DFT results

Calculations on MnCrNb₂ (space group P4/mmm) with HSE12 yield a DOS near EF (about ±0.4 eV) of 0.510 states/eV per atom.
With SOGGA11, we obtain for Pt2Cu (space group P3m1) a DOS near EF (about ±0.4 eV) of 0.854 states/eV per atom.
Calculations on AlMoO₄ (space group Cmmm) with rMS-RPBEl yield a DOS near EF (about ±0.4 eV) of 0.225 states/eV per atom.
With PBEsol, we obtain for Ni substituting for Cu in Ag2CuAl2 (space group R3m) (1 in 7) a DOS near EF (about ±0.4 eV) of 0.314 states/eV per atom.